First-principles data

crystal & symmetry & functional & result \\
\hline
monoclinic Rb2PaPu2S6 & C2/m, no. 12 & r²SCAN+rVV10 & mean atoms-in-molecules (AIM) basin volume for Rb 28.9 Å3; mean atoms-in-molecules (AIM) basin volume for Pa 20.3 Å3; mean atoms-in-molecules (AIM) basin volume for Pu 20.8 Å3; mean atoms-in-molecules (AIM) basin volume for S 33.6 Å3 \\
tetragonal BaLaSn & I4/mmm, no. 139 & DFT-r2SCAN & Im ε_inter at ħω = 0.5 eV 26; Im ε_inter at ħω = 0.75 eV 15; Im ε_inter at ħω = 1 eV 21; Im ε_inter at ħω = 1.25 eV 20; Im ε_inter at ħω = 1.5 eV 15; Im ε_inter at ħω = 2 eV 13 \\
cubic K2LiGdCl6 & Fm-3m, no. 225 & DFT-HSE06 & calculated minimum direct band gap 6.16 eV \\
Sc2FeRuRh4B2 & P4/mbm & DFT-r2SCAN & d(log moment)/d(log volume) 0.40; bulk modulus −V(∂P/∂V) 216 GPa \\
tetragonal K4CrS4 & P4_2/nmc, no. 137 & r²SCAN+rVV10 & heat of formation -1.3 eV atom⁻¹ \\
C24H24Cu2N6O12 & P-1 & r²SCAN+rVV10 & [1−10] hole mass 12 m_0 \\
Bi(BF4)3 & P63/m & r²SCAN shifted to the HSE06 gap with spin–orbit coupling & direct absorption edge (α = 1 μm⁻¹) 6.54 eV; calculated absorption onset relative to the band gap 0.21 eV; direct absorption edge (α = 10 μm⁻¹) 6.54 eV; optical absorption coefficient for vertical transitions at a wavelength of 589 nm 0.00 per μm; theoretical maximum power conversion efficiency of a 0.5 μm thick solar cell from direct absorption 0.0 % \\
LaCoAl4 & Cmcm & DFT-r2SCAN & heat of formation -0.5 eV atom⁻¹ \\